{"formula": "ordered Hf0.75Ti0.25N", "sg": "Pm-3m, cubic", "xc": "revPBE", "remark": "doubtful: it includes the strain energy of another functional's geometry", "formation energy referenced to the Fm-3m phases of TiN and HfN [meV/atom]": 10.62}